At the r2SCAN ΔSCF on r2SCAN+rVV10 geometries level, a C atom (bonded to 3 H and N; one of 2 alike) of intact adsorbed SiMe3(NMe2) on clean (001)-oriented monoclinic HfO₂ surface (coverage 0.95 × 10¹⁴ cm⁻²) (remark: not checked against measurements; the surface is metastable, as it has a lower form; a bond of the surface opens) shows a C 1s CLS (reference: C bonded to 3 H and 1 N in gaseous TMSDMA) of 0.27 eV, a C 1s BE shift (initial-state only, vs. C bound to 3 H and N in TMSDMA gas) of 1.49 eV and a final-state contribution to the C 1s core-level shift relative to C bonded to 3 H and N in gas-phase SiMe3(NMe2) of -1.22 eV.
According to PBEsol ΔSCF on r2SCAN+rVV10 geometries, a C atom (in C4H12NSi; bonded to 3 H and Si; one of 2 alike) of reacted SiMe3(NMe2) (split into C4H12NSi (on Al and O) and CH3 (on Al)) on bare a-Al₂O₃ (coverage 0.90 × 10¹⁴ cm⁻²) (remark: not checked against measurements; one small patch, and a learned potential made the glass; other products may be lower) has a C 1s CLS (reference: C bonded to 3 H and 1 Si in gaseous TMSDMA) of 0.50 eV.
At the r2SCAN ΔSCF on r2SCAN+rVV10 geometries level, a C atom (in C4H10N; bonded to 2 H, N and C; one of 2 alike) of reacted SiH2(NEt2)2 (split into C4H12NSi (on O) and C4H10N (on Si)) on dehydrated a-SiO₂ surface carrying free OH groups (1.4 per nm²) alongside strained, exposed Si atoms (coverage 0.69 × 10¹⁴ cm⁻²) (remark: not checked against measurements; one small patch, and a learned potential made the glass; the surface is metastable, as it has a lower form; other products may be lower) shows a C 1s binding energy shift relative to the C bonded to 2 H, N and C in SiH2(NEt2)2 vapor of 0.05 eV.